First-principles data

- CoCl₂(101̄4) slab with one more CoCl₂ unit, reaction Co* + N2H4(g) → Co(N2H4)* at the added Co atom (originally bonded to 4 Cl), cell area 1.49 nm²: rev-vdW-DF2//r²SCAN+rVV10 (remark: not checked against measurements; its electronic state is in doubt) reaction energy of the ligand's uptake -1.86 eV
- CCCH₂CH₂CHO(ads) → CCCH₂CH₂CO(ads) + H(ads) on the Ir(100) surface: rev-vdW-DF2 (remark: this method missed its lab check) reaction barrier measured from the adsorbed reactant 0.01 eV
- isolated Mn adatom at the B-type step (triangular microfacet) on Ru(0001): transition-state theory on RPBE with PBEsol's prefactor (remark: the same calculation in r2SCAN+rVV10 missed its lab check on barriers; the prefactor is assumed, and may be tenfold off) per-path rate constant for interlayer exchange down the step at 25 °C 0.0022 s⁻¹, per-path rate constant for interlayer exchange down the step at 100 °C 2.3 s⁻¹, per-path rate constant for interlayer exchange down the step at 250 °C 6600 s⁻¹, per-path rate constant for interlayer exchange down the step at 400 °C 540000 s⁻¹
- Zn-doped monoclinic ZrO₂ (P21/c) with Zn on 3.12% of cation sites and charge-compensating vacancies on 1.56% of O sites, epitaxial constraint: polar phase (001), biaxial strain -2%, orientation of lowest energy for this phase, 1 SQS, Zr₃₁ZnO₆₃: DFT (PBEsol) (remark: not checked against measurements) ΔE relative to the polar Pca2_1 film -39.7 meV per formula unit
- In-adatom-stabilized clean InN(0001)-(2×2) surface, reaction SiH2Cl2(g) → SiH2Cl* + Cl* (dissociative adsorption; SiH2Cl goes to the In adatom and Cl to the In rest atom) at an adatom and the nearest rest atom (bare In and bare In), surface supercell of 1.30 nm²: RPBE//r²SCAN+rVV10 (remark: r2SCAN+rVV10 missed its lab check on barriers; a lower path may exist; its electronic state is in doubt; the path was followed in a higher electronic state) energy of the transition state above the separated reactants 0.88 eV, backward reaction barrier 1.53 eV
- gaseous CH2CN, name: cyanomethyl radical: binary-encounter-Bethe (BEB) theory on G0W0 levels//ωB97X-D3(BJ) (remark: not checked against measurements) electron impact energy at maximum σ_ion 80 eV
- In-Ga-Zn oxide (amorphous, 1:3:6 metal atomic ratio), O atom (bonded to 1 Ga and 2 Zn; 2.77 Å from the defect) at an O vacancy (charge +2; the missing O was bonded to 1 Ga and 2 Zn; nearest metals Zn at 2.3 Å, Zn at 2.4 Å, Ga at 2.5 Å, Zn at 2.9 Å and Ga at 3.0 Å): LAK on r²SCAN geometries (remark: such values missed their lab check; a learned potential made the glass) ¹⁷O QCC (C_Q) 4.74 MHz
- am-InGaZnO₄ with a surface OH concentration of 6.9 per nm², O atom (in C6H17HfN2O; bonded to H and Hf) of the adsorbed product of the step O-Hf(NEtMe)3* + H2O → O-Hf(NEtMe)2(OH)* + HNEtMe (earlier: Hf(NEtMe)4 binds at O-H and loses NEtMe as HNEtMe), adsorbate coverage of 0.86 per nm²: r²SCAN+rVV10 (remark: one small patch, and a learned potential made the glass; the surface is metastable, as it has a lower form; the product may have lower forms) bond distance R(O–H) 0.95 Å, bond distance R(O–Hf) 1.94 Å, vertical distance above the highest heavy atom of the adsorbate-free surface 1.2 Å
- rutile TiO₂, Tc_Ti, charge -1, spin 1, about D2h symmetry, nucleus: Tc with 6 O at 2.00 to 2.05 Å, part of the defect and with the most spin: hybrid DFT (HSE06) (remark: transition-metal guests' couplings missed their lab check; the orbital term is left out, and may be large) smallest-magnitude principal value of the ⁹⁹Tc hyperfine tensor -264 MHz, principal value of A(⁹⁹Tc) second largest in magnitude -437 MHz, ⁹⁹Tc HFC tensor principal component (largest in magnitude) -447 MHz, core spin-polarization term in the contact hyperfine coupling of technetium-99 -80.7 MHz
- decomposition of surface-bound RhH(PF₃)₄ to surface-bound Rh(PF₃)₄ and H on Rh(111) with 1.9 coadsorbed PF₃ per nm², A = 1.57 nm²: rev-vdW-DF2 (remark: this method missed its lab check on clean surfaces' barriers) reaction barrier measured from the adsorbed reactant 0.11 eV, transition-state energy relative to the gas-phase reactant -1.79 eV
- gas-phase reaction of Rh(C₂H₄)₂(acac) with PH₃ to give RhH(C₂H₄)₂(acac)(PH₂), acac: acetylacetonate: transition-state theory with Eckart tunneling on ωB97M-V//ωB97X-D3(BJ) (remark: this method missed its lab check on rates; may be far slower at low pressure) log₁₀ of the rate coefficient in cm³ molecule⁻¹ s⁻¹ at 100 °C in the high-pressure limit -22.2, log₁₀ of the rate coefficient in cm³ molecule⁻¹ s⁻¹ at 200 °C in the high-pressure limit -20.4, log₁₀ of the rate coefficient in cm³ molecule⁻¹ s⁻¹ at 300 °C in the high-pressure limit -19.2, log₁₀ of the rate coefficient in cm³ molecule⁻¹ s⁻¹ at 400 °C in the high-pressure limit -18.3
- t-ZrO₂ (101) slab in vacuum (P42/nmc, 6 cation layers), indexed on a 3.6 × 3.6 × 5.2 Å cell, with 2 H2O taken up on each face, doped with 1 Al for Zr and 1 interstitial H per 45 Å² cell, dopants in the second cation layer: r²SCAN on r²SCAN+rVV10 geometries (remark: not checked against measurements; sensitive to the arrangement of H) vacuum-level step change ΔΔE_vac (doped minus undoped, dopant side minus opposite side) -0.08 eV
- beta-Ga2O3 [C2/m], Fe on Ga's site next to interstitial H, in its lowest form at each charge: hybrid DFT (HSE06) (remark: not checked against measurements) ε(+1/0) − Ev 3.07 eV, d(ET − EV)/dp, +1/0 level 11 meV/GPa, d[EC − ε(+1/0)]/dP 36 meV/GPa
- single interstitial Ni atom in a-La₂Si₂O₇, charge state q = +1, electron chemical potential at midgap, average over the cells' most stable sites: PBEsol on r²SCAN geometries (remark: not checked against measurements; a learned potential made the glass; the glass settled further in some cells) solution energy relative to bulk Ni 1.30 eV, solution energy (atomic Ni reference) -4.16 eV
- Ga vacancy with added 3 H near the interface of pseudomorphic Al0.25Ga0.75N on GaN(0001), 4.2 Å into the Al0.25Ga0.75N from interface 1, the Ga face, (0001), of GaN against Al0.25Ga0.75N: hybrid DFT (HSE06) (remark: one site in one model; this method missed its lab check) isotropic HFCC (14N) of the atom with the largest spin population, charge state +1 27.0 MHz
- V_O+NH near the interface of amorphous HfO₂ on amorphous InGa₃Zn₂O₈, in the amorphous HfO₂, 0.2 Å away from interface 1: DFT (r2SCAN) (remark: one site in one model; the passivant doesn't stay bonded at the defect; this method missed its lab check) oxygen-hydrogen bond length, charge state +5 0.964 Å, harmonic wavenumber of the O-H stretching vibration for charge state +5 3745 cm-1, anharmonic O–H stretching frequency, charge state +5 3559 cm-1, harmonic O–²H stretching frequency, charge state +5 2726 cm-1, anharmonic O-deuterium stretching vibrational frequency in the +5 charge state 2627 cm-1
- monoclinic ZrO₂ [P2₁/c], Cl_O–Sc_Zr complex, charge +1, spin 1/2, on the O site with 3 Zr at a mean 2.09 Å, about C1 symmetry, nucleus: Zr with 6 O at 2.03 to 2.28 Å and 1 Cl at 2.54 Å, 4.92 Å from the atom with the most spin: hybrid DFT (HSE06) (remark: this charge is never the stable one; the isotropic part is numerically unsure by about 3 MHz; the isotropic part lacks core polarization) ⁹¹Zr principal hyperfine coupling constant of smallest magnitude -6.88 MHz, A(⁹¹Zr) principal value (middle in magnitude) -7.24 MHz, A(⁹¹Zr) principal value (largest in magnitude) -16.7 MHz
- bare TiN(100), one impact of a neutral 25 eV Ar atom, incident along the normal, on a line that passes 1.08 Å from N at the top and 1.12 Å from Ti 0.2 Å below the top, slab at 0 K, depths below the host's highest atom, negative above it: r²SCAN molecular dynamics (remark: one trajectory, not a mean) Ek(slab) after 1.2 fs 0.00 eV, Ek(slab) after 7.1 fs 0.00 eV, Ek(slab) after 13 fs 0.00 eV, Ek(slab) after 19 fs 0.05 eV, Ek(slab) after 25.5 fs 1.02 eV, Ek(slab) after 30.4 fs 4.30 eV
- polar orthorhombic (Pca21) Hf0.5Zr0.5O2 with Sc on 12.5% of the cation sites and W on 6.25% of the cation sites, stress-free, one quasi-random Hf13Zr13Sc4W2O64 cell, uniform polarization reversal through the tetragonal structure: DFT (r2SCAN) (remark: the same calculation in r2SCAN+rVV10 missed its lab check; the tetragonal structure is distorted; real films switch at far lower fields) theoretical intrinsic coercivity from the steepest slope of the polarization-reversal path, forward 11.9 MV/cm, backward intrinsic coercive field (maximum-slope estimate from the switching path) 9.4 MV/cm
- S on Si's site near the interface of pseudomorphic Si0.75Ge0.25 on Si(001), 3.4 Å on the silicon side of interface no. 1: TASK (remark: one site in one model; the same calculation in HSE06 missed its lab check) E(+2/+1) − EV, with EV of Si₀.₇₅Ge₀.₂₅ 0.04 eV, E(+1/0) − EV, with EV of Si₀.₇₅Ge₀.₂₅ 0.59 eV
- C-type Y₂O₃, Al_Y–V_O complex, charge +2, C1 symmetry, local vibrational mode: the 3rd highest of 3: DFT (r2SCAN) (remark: the structure may be metastable in r2SCAN; may lie within the host's longitudinal optical band) fractional contribution of the defect's aluminum atom to the kinetic energy of the mode 0.18, fractional contribution to the mode's kinetic energy from the larger contributor of 2 oxygen atoms 1.83 Å from the defect's aluminum 0.10, normalized kinetic energy distribution (KED) weight in the mode for a neighboring O atom 1.86 Å away from the defect's Al 0.08, mode KE fraction on one nearby O 0.07, normalized kinetic energy distribution (KED) weight in the mode for a neighboring O atom 1.82 Å away from the defect's Al 0.04, proportion of the vibrational mode's kinetic energy carried by an O neighbour 1.83 Å away from the Al of the defect (lesser share of 2 such neighbours) 0.04
- an extra Ru atom in amorphous TiSi2O6, charge +2, Fermi level at mid-gap, mean over cells' lowest sites: HSE06 on r²SCAN geometries (remark: not checked against measurements; a learned potential made the glass) solution energy (atomic Ru reference) -3.70 eV
- Nb on W's site beside O on Se's site in free-standing monolayer 2H-WSe2: hybrid DFT (HSE06) (remark: such values missed their lab check) ε(0/-1) − Ev 0.57 eV, Ec − ε(0/-1) 1.50 eV, defect level ε(0/-1) with respect to the vacuum level -4.90 eV
- polar orthorhombic (Pca21) ZrO2 with Sc on 3.12% of the cation sites and H on 1.56% of the anion sites, stress-free, one quasi-random Zr31ScO63H cell, single domain, axis 1 the long one and 3 along the polarization as counted from fluorite: DFT (r2SCAN) (remark: not checked against measurements) piezoelectric coefficient e33 -1.38 C/m², piezoelectric coefficient e31 -1.84 C/m², piezoelectric coefficient e32 -1.83 C/m², piezoelectric coefficient e15 -0.30 C/m², piezoelectric coefficient e24 0.69 C/m²
- reactant complex of the gas-phase abstraction Rh(Me-amd)(CO)2 + NH2 → Rh(CH3NC(CH3)NCH2)(CO)2 + NH3, doublet; Me-amd: N,N'-dimethylacetamidinate: PBE0-D3(BJ)//ωB97X-D3(BJ) (remark: not checked against measurements) ΔH(298 K) relative to separated reactants -25.0 kJ mol⁻¹
- adsorbed N(CH₃)₃ → adsorbed CH₃N(CH₂)CH₃ + adsorbed H on η2-CuAl(001) with Al/Cu termination, lattice axes labelled so that b < c < a: harmonic transition-state theory on r²SCAN+rVV10//rev-vdW-DF2 (remark: the same calculation in rev-vdW-DF2 missed its lab check on barriers) log10 of the rate constant of the forward reaction in s⁻¹ at 200 °C -2.8, log10 of the rate constant of the forward reaction in s⁻¹ at 300 °C -0.2, log10 of the rate constant of the forward reaction in s⁻¹ at 400 °C 1.7, log10 of the reverse rate constant in s⁻¹ at 300 °C, per site at unit coverages -0.4, log10 γ at 300 °C, γ = reaction probability per gas-surface collision -5.7
- α-In₂Se₃-type monolayer of AlInSe₃ (Se-Al-Se-In-Se from the bottom), top-tetrahedral reversed form strained to the lattice of the bottom-tetrahedral polar form: DFT (LDA) (remark: not checked against measurements) Ev vs. top-surface vacuum level -5.409 eV, conduction band minimum relative to the top vacuum level -4.058 eV
- unsupported (0001) nanosheet of 6 cation layers taken from the wurtzite polymorph of GaN (P6_3mc), 2×2 slab model with a 35 Å² cross section, Cl⁻/H⁺ added to the positive/negative side, 1 per side: r²SCAN+rVV10 (remark: not checked against measurements; without spin, though a triplet is lower in r2SCAN+rVV10; it may have no barrier to the lower form; only metastable) percentage change from bulk in the separation of cation layers 1 and 2 (labelled from the positively polarised face) -0.9 %, percentage change from bulk in the separation of cation layers 2 and 3 (labelled from the positively polarised face) -0.3 %, percentage change from bulk in the separation of cation layers 3 and 4 (labelled from the positively polarised face) -0.6 %, percentage change from bulk in the separation of cation layers 4 and 5 (labelled from the positively polarised face) -0.5 %, percentage change from bulk in the separation of cation layers 5 and 6 (labelled from the positively polarised face) 0.0 %
- isolated Mn atom on suspended single-layer h-BN containing a V_B, strained 6% biaxially in tension: RPBE on r²SCAN+rVV10 geometries (remark: the same calculation in r2SCAN+rVV10 missed its lab check) lowest-energy-site energy with respect to an adatom on the pristine monolayer -8.05 eV, energy change from an adatom on the pristine sheet to the transition state for crossing the sheet -8.02 eV
- single interstitial Hf atom in a-HfO₂, charge state q = +4, electron chemical potential at midgap, average over the cells' most stable sites: DD-PBE0 on r²SCAN geometries (remark: not checked against measurements; a learned potential made the glass; the glass settled further in some cells) solution energy (atomic Hf reference) -11.21 eV
- the aqueous cleavage of the Sn-O bond of Sn(OH)3-OSn(OH)3 (a cluster model of SnO2) by H3PO4, no further explicit waters, etchant at 1 mol/L, a path on which the metal first binds the new group: ωB97M-V/C-PCM//B3LYP-D4 (remark: this method missed its lab check; the change with temperature is unreliable; the metal has fewer neighbors than in many solids, so may react far more easily than its film; the metal may hold too few waters; ωB97M-V's barriers on metals are below measured ones; forms with a further bridge, which can be much lower, were left out) log₁₀(k_TST/s⁻¹) per bond (80 °C, [etchant] = 1 M) 2.9, log₁₀(k_TST/s⁻¹) per bond (160 °C, [etchant] = 1 M) 4.9
- reaction Si₃H₈* → SiH₃SiHSiH₃* + H* on Si-terminated MnP-type RhSi(011) (axes b < a < c) precovered with 10.1 F per nm², A = 1.58 nm²: harmonic transition-state theory on optB88-vdW//rev-vdW-DF2 (remark: the same calculation in rev-vdW-DF2 missed its lab check on clean surfaces' barriers; the surface itself rearranges; the layer rearranges into a lower form than its reference; the layer has a lower arrangement that the search missed; counts from the reactant's rearranged layer; the top may be too high, as its layer is in a higher form than the reactant's; may include a further rebuilding of the surface; DFT didn't follow the whole path) log10 of the rate constant of the forward reaction in s⁻¹ at 200 °C 9.0, log10 of the rate constant of the forward reaction in s⁻¹ at 300 °C 9.7, log10 of the rate constant of the forward reaction in s⁻¹ at 400 °C 10.2